{"compound": "Li3Zr6O2", "space_group": "P-3m1, #164", "method": "a learned potential, on slabs that it relaxed and DFT didn't", "area-weighted surface energy of the Wulff shape (MLIP-relaxed slabs, no DFT relaxation) [J/m2]": 0.75, "area fraction of the dominant facet family in the Wulff shape (MLIP-relaxed slabs, no DFT relaxation) [%]": 66, "flatness of the equilibrium crystal shape from slabs relaxed with a machine-learning potential rather than DFT": 3.7, "elongation of the Wulff construction from slabs optimized with a machine learning interatomic potential but not with DFT": 1, "ECS sphericity from MLFF-relaxed slabs without DFT relaxation": 0.69}
{"compound": "BaSF", "space_group": "Cmce, #64", "method": "a learned potential, on slabs that it relaxed and DFT didn't", "area-weighted surface energy of the Wulff shape (MLIP-relaxed slabs, no DFT relaxation) [J/m2]": 0.59, "area fraction of the dominant facet family in the Wulff shape (MLIP-relaxed slabs, no DFT relaxation) [%]": 60, "flatness of the equilibrium crystal shape from slabs relaxed with a machine-learning potential rather than DFT": 1.15, "elongation of the Wulff construction from slabs optimized with a machine learning interatomic potential but not with DFT": 1, "ECS sphericity from MLFF-relaxed slabs without DFT relaxation": 0.93}
{"compound": "Cs2InAsTe", "space_group": "Pbcm", "method": "a learned potential, on slabs that it relaxed and DFT didn't", "area-weighted surface energy of the Wulff shape (MLIP-relaxed slabs, no DFT relaxation) [J/m2]": 0.27, "area fraction of the dominant facet family in the Wulff shape (MLIP-relaxed slabs, no DFT relaxation) [%]": 31, "flatness of the equilibrium crystal shape from slabs relaxed with a machine-learning potential rather than DFT": 1.18, "elongation of the Wulff construction from slabs optimized with a machine learning interatomic potential but not with DFT": 1.99, "ECS sphericity from MLFF-relaxed slabs without DFT relaxation": 0.86}
{"compound": "BaHg3ZnTe5", "space_group": "P2_13, #198", "method": "a learned potential, on slabs that it relaxed and DFT didn't", "area-weighted surface energy of the Wulff shape (MLIP-relaxed slabs, no DFT relaxation) [J/m2]": 0.31, "area fraction of the dominant facet family in the Wulff shape (MLIP-relaxed slabs, no DFT relaxation) [%]": 100, "flatness of the equilibrium crystal shape from slabs relaxed with a machine-learning potential rather than DFT": 1, "elongation of the Wulff construction from slabs optimized with a machine learning interatomic potential but not with DFT": 1, "ECS sphericity from MLFF-relaxed slabs without DFT relaxation": 0.90}
{"compound": "Na3SbTe3", "space_group": "P2_13, #198", "method": "a learned potential, on slabs that it relaxed and DFT didn't", "area-weighted surface energy of the Wulff shape (MLIP-relaxed slabs, no DFT relaxation) [J/m2]": 0.32, "area fraction of the dominant facet family in the Wulff shape (MLIP-relaxed slabs, no DFT relaxation) [%]": 43, "flatness of the equilibrium crystal shape from slabs relaxed with a machine-learning potential rather than DFT": 1, "elongation of the Wulff construction from slabs optimized with a machine learning interatomic potential but not with DFT": 1, "ECS sphericity from MLFF-relaxed slabs without DFT relaxation": 0.95}
{"compound": "ZrCu4Cd", "space_group": "F-43m, #216", "system": "face: (1 0 0)", "method": "a learned potential, on slabs that it relaxed and DFT didn't", "area-weighted surface energy of the Wulff shape (MLIP-relaxed slabs, no DFT relaxation) [J/m2]": 1.96, "area fraction of the dominant facet family in the Wulff shape (MLIP-relaxed slabs, no DFT relaxation) [%]": 38, "flatness of the equilibrium crystal shape from slabs relaxed with a machine-learning potential rather than DFT": 1, "elongation of the Wulff construction from slabs optimized with a machine learning interatomic potential but not with DFT": 1, "ECS sphericity from MLFF-relaxed slabs without DFT relaxation": 0.98, "{100} contribution to the surface area of the equilibrium crystal shape (ECS), from slabs optimized with an ML potential rather than DFT [%]": 2}
{"compound": "K2PtSb2", "space_group": "Cmcm, #63", "method": "a learned potential, on slabs that it relaxed and DFT didn't", "area-weighted surface energy of the Wulff shape (MLIP-relaxed slabs, no DFT relaxation) [J/m2]": 0.35, "area fraction of the dominant facet family in the Wulff shape (MLIP-relaxed slabs, no DFT relaxation) [%]": 44, "flatness of the equilibrium crystal shape from slabs relaxed with a machine-learning potential rather than DFT": 1.07, "elongation of the Wulff construction from slabs optimized with a machine learning interatomic potential but not with DFT": 2.47, "ECS sphericity from MLFF-relaxed slabs without DFT relaxation": 0.83}
{"compound": "YAG (Y3Al5O12)", "space_group": "Ia-3d, #230", "method": "a learned potential, on slabs that it relaxed and DFT didn't", "area-weighted surface energy of the Wulff shape (MLIP-relaxed slabs, no DFT relaxation) [J/m2]": 2.11, "area fraction of the dominant facet family in the Wulff shape (MLIP-relaxed slabs, no DFT relaxation) [%]": 53, "flatness of the equilibrium crystal shape from slabs relaxed with a machine-learning potential rather than DFT": 1, "elongation of the Wulff construction from slabs optimized with a machine learning interatomic potential but not with DFT": 1, "ECS sphericity from MLFF-relaxed slabs without DFT relaxation": 0.97}
{"compound": "La3BiN", "space_group": "Cmcm, #63", "method": "a learned potential, on slabs that it relaxed and DFT didn't", "area-weighted surface energy of the Wulff shape (MLIP-relaxed slabs, no DFT relaxation) [J/m2]": 0.75, "area fraction of the dominant facet family in the Wulff shape (MLIP-relaxed slabs, no DFT relaxation) [%]": 36, "flatness of the equilibrium crystal shape from slabs relaxed with a machine-learning potential rather than DFT": 1.39, "elongation of the Wulff construction from slabs optimized with a machine learning interatomic potential but not with DFT": 1.02, "ECS sphericity from MLFF-relaxed slabs without DFT relaxation": 0.90}
{"compound": "Er2RuSn2SiTe", "space_group": "P4/nmm, #129", "method": "a learned potential, on slabs that it relaxed and DFT didn't", "area-weighted surface energy of the Wulff shape (MLIP-relaxed slabs, no DFT relaxation) [J/m2]": 0.91, "area fraction of the dominant facet family in the Wulff shape (MLIP-relaxed slabs, no DFT relaxation) [%]": 47, "flatness of the equilibrium crystal shape from slabs relaxed with a machine-learning potential rather than DFT": 2.03, "elongation of the Wulff construction from slabs optimized with a machine learning interatomic potential but not with DFT": 1, "ECS sphericity from MLFF-relaxed slabs without DFT relaxation": 0.84}
{"compound": "KAgMo3O10", "space_group": "Pnma, #62", "method": "a learned potential, on slabs that it relaxed and DFT didn't", "area-weighted surface energy of the Wulff shape (MLIP-relaxed slabs, no DFT relaxation) [J/m2]": 0.34, "area fraction of the dominant facet family in the Wulff shape (MLIP-relaxed slabs, no DFT relaxation) [%]": 54, "flatness of the equilibrium crystal shape from slabs relaxed with a machine-learning potential rather than DFT": 1.08, "elongation of the Wulff construction from slabs optimized with a machine learning interatomic potential but not with DFT": 1.82, "ECS sphericity from MLFF-relaxed slabs without DFT relaxation": 0.87}
{"compound": "alpha-NaFeO2", "space_group": "R-3m, #166", "method": "a learned potential, on slabs that it relaxed and DFT didn't", "area-weighted surface energy of the Wulff shape (MLIP-relaxed slabs, no DFT relaxation) [J/m2]": 0.80, "area fraction of the dominant facet family in the Wulff shape (MLIP-relaxed slabs, no DFT relaxation) [%]": 98, "flatness of the equilibrium crystal shape from slabs relaxed with a machine-learning potential rather than DFT": 1, "elongation of the Wulff construction from slabs optimized with a machine learning interatomic potential but not with DFT": 1.07, "ECS sphericity from MLFF-relaxed slabs without DFT relaxation": 0.81}
{"compound": "η-MgZn2", "space_group": "P6_3/mmc, #194", "system": "face: (0 0 1)", "method": "a learned potential, on slabs that it relaxed and DFT didn't", "area-weighted surface energy of the Wulff shape (MLIP-relaxed slabs, no DFT relaxation) [J/m2]": 1.01, "area fraction of the dominant facet family in the Wulff shape (MLIP-relaxed slabs, no DFT relaxation) [%]": 28, "flatness of the equilibrium crystal shape from slabs relaxed with a machine-learning potential rather than DFT": 1, "elongation of the Wulff construction from slabs optimized with a machine learning interatomic potential but not with DFT": 1.04, "ECS sphericity from MLFF-relaxed slabs without DFT relaxation": 0.97, "{001} contribution to the surface area of the equilibrium crystal shape (ECS), from slabs optimized with an ML potential rather than DFT [%]": 4}
{"compound": "LiZr3Al2N", "space_group": "Fd-3m", "method": "a learned potential, on slabs that it relaxed and DFT didn't", "area-weighted surface energy of the Wulff shape (MLIP-relaxed slabs, no DFT relaxation) [J/m2]": 1.86, "area fraction of the dominant facet family in the Wulff shape (MLIP-relaxed slabs, no DFT relaxation) [%]": 57, "flatness of the equilibrium crystal shape from slabs relaxed with a machine-learning potential rather than DFT": 1, "elongation of the Wulff construction from slabs optimized with a machine learning interatomic potential but not with DFT": 1, "ECS sphericity from MLFF-relaxed slabs without DFT relaxation": 0.95}
{"compound": "KLiZnGeP4", "space_group": "I-4, #82", "system": "face: (0 0 1)", "method": "a learned potential, on slabs that it relaxed and DFT didn't", "area-weighted surface energy of the Wulff shape (MLIP-relaxed slabs, no DFT relaxation) [J/m2]": 0.60, "area fraction of the dominant facet family in the Wulff shape (MLIP-relaxed slabs, no DFT relaxation) [%]": 29, "flatness of the equilibrium crystal shape from slabs relaxed with a machine-learning potential rather than DFT": 1.66, "elongation of the Wulff construction from slabs optimized with a machine learning interatomic potential but not with DFT": 1, "ECS sphericity from MLFF-relaxed slabs without DFT relaxation": 0.92, "{001} contribution to the surface area of the equilibrium crystal shape (ECS), from slabs optimized with an ML potential rather than DFT [%]": 29}
{"compound": "FeB", "space_group": "Pnma, #62", "method": "a learned potential, on slabs that it relaxed and DFT didn't", "area-weighted surface energy of the Wulff shape (MLIP-relaxed slabs, no DFT relaxation) [J/m2]": 2.84, "area fraction of the dominant facet family in the Wulff shape (MLIP-relaxed slabs, no DFT relaxation) [%]": 29, "flatness of the equilibrium crystal shape from slabs relaxed with a machine-learning potential rather than DFT": 1.1, "elongation of the Wulff construction from slabs optimized with a machine learning interatomic potential but not with DFT": 1.05, "ECS sphericity from MLFF-relaxed slabs without DFT relaxation": 0.95}
{"compound": "Fe8B2Sb", "space_group": "P422", "method": "a learned potential, on slabs that it relaxed and DFT didn't", "area-weighted surface energy of the Wulff shape (MLIP-relaxed slabs, no DFT relaxation) [J/m2]": 1.92, "area fraction of the dominant facet family in the Wulff shape (MLIP-relaxed slabs, no DFT relaxation) [%]": 40, "flatness of the equilibrium crystal shape from slabs relaxed with a machine-learning potential rather than DFT": 1, "elongation of the Wulff construction from slabs optimized with a machine learning interatomic potential but not with DFT": 1.01, "ECS sphericity from MLFF-relaxed slabs without DFT relaxation": 0.96}
{"compound": "CoAuO2", "space_group": "P6_3/mmc, #194", "system": "face: (0 0 1)", "method": "a learned potential, on slabs that it relaxed and DFT didn't", "area-weighted surface energy of the Wulff shape (MLIP-relaxed slabs, no DFT relaxation) [J/m2]": 1.64, "area fraction of the dominant facet family in the Wulff shape (MLIP-relaxed slabs, no DFT relaxation) [%]": 42, "flatness of the equilibrium crystal shape from slabs relaxed with a machine-learning potential rather than DFT": 1, "elongation of the Wulff construction from slabs optimized with a machine learning interatomic potential but not with DFT": 1.23, "ECS sphericity from MLFF-relaxed slabs without DFT relaxation": 0.91, "{001} contribution to the surface area of the equilibrium crystal shape (ECS), from slabs optimized with an ML potential rather than DFT [%]": 19}
{"compound": "LiTl8YCu6F24", "space_group": "Pm-3", "method": "a learned potential, on slabs that it relaxed and DFT didn't", "area-weighted surface energy of the Wulff shape (MLIP-relaxed slabs, no DFT relaxation) [J/m2]": 0.46, "area fraction of the dominant facet family in the Wulff shape (MLIP-relaxed slabs, no DFT relaxation) [%]": 72, "flatness of the equilibrium crystal shape from slabs relaxed with a machine-learning potential rather than DFT": 1, "elongation of the Wulff construction from slabs optimized with a machine learning interatomic potential but not with DFT": 1, "ECS sphericity from MLFF-relaxed slabs without DFT relaxation": 0.95}
{"compound": "InMo2O4", "space_group": "P-1, #2", "method": "a learned potential, on slabs that it relaxed and DFT didn't", "area-weighted surface energy of the Wulff shape (MLIP-relaxed slabs, no DFT relaxation) [J/m2]": 0.44, "area fraction of the dominant facet family in the Wulff shape (MLIP-relaxed slabs, no DFT relaxation) [%]": 72, "flatness of the equilibrium crystal shape from slabs relaxed with a machine-learning potential rather than DFT": 5.69, "elongation of the Wulff construction from slabs optimized with a machine learning interatomic potential but not with DFT": 1.18, "ECS sphericity from MLFF-relaxed slabs without DFT relaxation": 0.57}
{"compound": "BeSe", "space_group": "Pmmn, #59", "method": "a learned potential, on slabs that it relaxed and DFT didn't", "area-weighted surface energy of the Wulff shape (MLIP-relaxed slabs, no DFT relaxation) [J/m2]": 0.59, "area fraction of the dominant facet family in the Wulff shape (MLIP-relaxed slabs, no DFT relaxation) [%]": 42, "flatness of the equilibrium crystal shape from slabs relaxed with a machine-learning potential rather than DFT": 1.71, "elongation of the Wulff construction from slabs optimized with a machine learning interatomic potential but not with DFT": 1.11, "ECS sphericity from MLFF-relaxed slabs without DFT relaxation": 0.85}
{"compound": "Zr6TaIn3C6Bi2", "space_group": "P-3m1, #164", "system": "face: (0 1 7)", "method": "a learned potential, on slabs that it relaxed and DFT didn't", "area-weighted surface energy of the Wulff shape (MLIP-relaxed slabs, no DFT relaxation) [J/m2]": 0.59, "area fraction of the dominant facet family in the Wulff shape (MLIP-relaxed slabs, no DFT relaxation) [%]": 71, "flatness of the equilibrium crystal shape from slabs relaxed with a machine-learning potential rather than DFT": 5.29, "elongation of the Wulff construction from slabs optimized with a machine learning interatomic potential but not with DFT": 1, "ECS sphericity from MLFF-relaxed slabs without DFT relaxation": 0.58, "{017} contribution to the surface area of the equilibrium crystal shape (ECS), from slabs optimized with an ML potential rather than DFT [%]": 24}
{"compound": "Zn2O(SeO3)", "space_group": "P2_13, #198", "method": "a learned potential, on slabs that it relaxed and DFT didn't", "area-weighted surface energy of the Wulff shape (MLIP-relaxed slabs, no DFT relaxation) [J/m2]": 0.77, "area fraction of the dominant facet family in the Wulff shape (MLIP-relaxed slabs, no DFT relaxation) [%]": 81, "flatness of the equilibrium crystal shape from slabs relaxed with a machine-learning potential rather than DFT": 1, "elongation of the Wulff construction from slabs optimized with a machine learning interatomic potential but not with DFT": 1, "ECS sphericity from MLFF-relaxed slabs without DFT relaxation": 0.93}
{"compound": "KZr30Ge6Si2N10Te4", "space_group": "P2/m", "method": "a learned potential, on slabs that it relaxed and DFT didn't", "area-weighted surface energy of the Wulff shape (MLIP-relaxed slabs, no DFT relaxation) [J/m2]": 0.48, "area fraction of the dominant facet family in the Wulff shape (MLIP-relaxed slabs, no DFT relaxation) [%]": 84, "flatness of the equilibrium crystal shape from slabs relaxed with a machine-learning potential rather than DFT": 9.2, "elongation of the Wulff construction from slabs optimized with a machine learning interatomic potential but not with DFT": 1.04, "ECS sphericity from MLFF-relaxed slabs without DFT relaxation": 0.46}
{"compound": "DyRe4Al8", "space_group": "I4/mmm, #139", "system": "face: (0 0 1)", "method": "a learned potential, on slabs that it relaxed and DFT didn't", "area-weighted surface energy of the Wulff shape (MLIP-relaxed slabs, no DFT relaxation) [J/m2]": 1.87, "area fraction of the dominant facet family in the Wulff shape (MLIP-relaxed slabs, no DFT relaxation) [%]": 34, "flatness of the equilibrium crystal shape from slabs relaxed with a machine-learning potential rather than DFT": 1.16, "elongation of the Wulff construction from slabs optimized with a machine learning interatomic potential but not with DFT": 1, "ECS sphericity from MLFF-relaxed slabs without DFT relaxation": 0.97, "{001} contribution to the surface area of the equilibrium crystal shape (ECS), from slabs optimized with an ML potential rather than DFT [%]": 1}
{"compound": "Cu2MgSiSe4", "space_group": "I-42m, #121", "method": "a learned potential, on slabs that it relaxed and DFT didn't", "area-weighted surface energy of the Wulff shape (MLIP-relaxed slabs, no DFT relaxation) [J/m2]": 0.57, "area fraction of the dominant facet family in the Wulff shape (MLIP-relaxed slabs, no DFT relaxation) [%]": 39, "flatness of the equilibrium crystal shape from slabs relaxed with a machine-learning potential rather than DFT": 1.49, "elongation of the Wulff construction from slabs optimized with a machine learning interatomic potential but not with DFT": 1, "ECS sphericity from MLFF-relaxed slabs without DFT relaxation": 0.92}
{"compound": "VO(OH)", "space_group": "I4/m, #87", "method": "a learned potential, on slabs that it relaxed and DFT didn't", "area-weighted surface energy of the Wulff shape (MLIP-relaxed slabs, no DFT relaxation) [J/m2]": 0.66, "area fraction of the dominant facet family in the Wulff shape (MLIP-relaxed slabs, no DFT relaxation) [%]": 69, "flatness of the equilibrium crystal shape from slabs relaxed with a machine-learning potential rather than DFT": 1, "elongation of the Wulff construction from slabs optimized with a machine learning interatomic potential but not with DFT": 1.95, "ECS sphericity from MLFF-relaxed slabs without DFT relaxation": 0.84}
{"compound": "Bi3Ga5O12", "space_group": "Ia-3d, #230", "method": "a learned potential, on slabs that it relaxed and DFT didn't", "area-weighted surface energy of the Wulff shape (MLIP-relaxed slabs, no DFT relaxation) [J/m2]": 1.24, "area fraction of the dominant facet family in the Wulff shape (MLIP-relaxed slabs, no DFT relaxation) [%]": 37, "flatness of the equilibrium crystal shape from slabs relaxed with a machine-learning potential rather than DFT": 1, "elongation of the Wulff construction from slabs optimized with a machine learning interatomic potential but not with DFT": 1, "ECS sphericity from MLFF-relaxed slabs without DFT relaxation": 0.97}
{"compound": "pyrochlore La2Sn2O7", "method": "a learned potential, on slabs that it relaxed and DFT didn't", "area-weighted surface energy of the Wulff shape (MLIP-relaxed slabs, no DFT relaxation) [J/m2]": 1.45, "area fraction of the dominant facet family in the Wulff shape (MLIP-relaxed slabs, no DFT relaxation) [%]": 100, "flatness of the equilibrium crystal shape from slabs relaxed with a machine-learning potential rather than DFT": 1, "elongation of the Wulff construction from slabs optimized with a machine learning interatomic potential but not with DFT": 1, "ECS sphericity from MLFF-relaxed slabs without DFT relaxation": 0.90}
{"compound": "AgSbS2", "space_group": "Pnma, #62", "method": "a learned potential, on slabs that it relaxed and DFT didn't", "area-weighted surface energy of the Wulff shape (MLIP-relaxed slabs, no DFT relaxation) [J/m2]": 0.39, "area fraction of the dominant facet family in the Wulff shape (MLIP-relaxed slabs, no DFT relaxation) [%]": 37, "flatness of the equilibrium crystal shape from slabs relaxed with a machine-learning potential rather than DFT": 1.07, "elongation of the Wulff construction from slabs optimized with a machine learning interatomic potential but not with DFT": 1.06, "ECS sphericity from MLFF-relaxed slabs without DFT relaxation": 0.93}
{"compound": "Laves phase CsBi2", "space_group": "Fd-3m", "method": "a learned potential, on slabs that it relaxed and DFT didn't", "area-weighted surface energy of the Wulff shape (MLIP-relaxed slabs, no DFT relaxation) [J/m2]": 0.30, "area fraction of the dominant facet family in the Wulff shape (MLIP-relaxed slabs, no DFT relaxation) [%]": 47, "flatness of the equilibrium crystal shape from slabs relaxed with a machine-learning potential rather than DFT": 1, "elongation of the Wulff construction from slabs optimized with a machine learning interatomic potential but not with DFT": 1, "ECS sphericity from MLFF-relaxed slabs without DFT relaxation": 0.98}
{"compound": "Fe2GeO5", "space_group": "Pnma, #62", "method": "a learned potential, on slabs that it relaxed and DFT didn't", "area-weighted surface energy of the Wulff shape (MLIP-relaxed slabs, no DFT relaxation) [J/m2]": 1.01, "area fraction of the dominant facet family in the Wulff shape (MLIP-relaxed slabs, no DFT relaxation) [%]": 33, "flatness of the equilibrium crystal shape from slabs relaxed with a machine-learning potential rather than DFT": 1.31, "elongation of the Wulff construction from slabs optimized with a machine learning interatomic potential but not with DFT": 1.31, "ECS sphericity from MLFF-relaxed slabs without DFT relaxation": 0.85}